DFT results

Task: estimate the MS-PBEl result for the Pb_Al defect (11-fold site) in δ-Al3Ni2 (P-3m1, No. 164) (1 in 18) (remark: doubtful: it includes the strain energy of another functional's geometry).
Answer: substitution energy 1.64 eV